According to DFT-LDA, polar orthorhombic Hf0.5Zr0.5O2 (space group Pca2₁) ((111) film with εxx = εyy = -1% in the film plane, one Hf16Zr16O64 SQS supercell, all polar units switched together via the tetragonal phase) (remark: the same calculation in r2SCAN+rVV10 missed its lab check; real films switch at far lower fields) has an ideal coercive field from the steepest point of the switching energy profile, forward of 14.2 MV/cm and an ideal coercive field from the steepest point of the switching energy profile, backward of 14.8 MV/cm.
At the DFT-LDA level, polar orthorhombic ZrO2 (space group 29) with a cation-site Ti fraction of 6.25% ((111) film with εxx = εyy = -1% in the film plane, one Zr30Ti2O64 SQS supercell, homogeneous reversal via space group Pbcm, O atoms traversing the cation planes) (remark: the same calculation in r2SCAN+rVV10 missed its lab check; real films switch at far lower fields) shows an ideal coercive field from the steepest point of the switching energy profile, forward of 13.7 MV/cm and an ideal coercive field from the steepest point of the switching energy profile, backward of 13.6 MV/cm.
At the r2SCAN meta-GGA level, polar orthorhombic (Pca21) ZrO2 with Nd on 6.25% of the cation sites and compensating vacancies on 1.56% of the O sites (stress-free, single Zr30Nd2O63 special quasirandom structure, collective polarization reversal through the nonpolar tetragonal intermediate) (remark: the same calculation in r2SCAN+rVV10 missed its lab check; real films switch at far lower fields) shows an ideal coercive field from the steepest point of the switching energy profile, forward of 7.5 MV/cm and an ideal coercive field from the steepest point of the switching energy profile, backward of 3.7 MV/cm.
According to DFT-LDA, polar orthorhombic (Pca21) HfO2 with Ba on 3.12% of the cation sites and compensating vacancies on 1.56% of the O sites ((001) film with εxx = εyy = +2% in the film plane, one Hf31BaO63 SQS supercell, homogeneous reversal via space group Pbcm, O atoms traversing the cation planes) (remark: the same calculation in r2SCAN+rVV10 missed its lab check; real films switch at far lower fields) has an ideal coercive field from the steepest point of the switching energy profile, forward of 17.7 MV/cm and an ideal coercive field from the steepest point of the switching energy profile, backward of 17.2 MV/cm.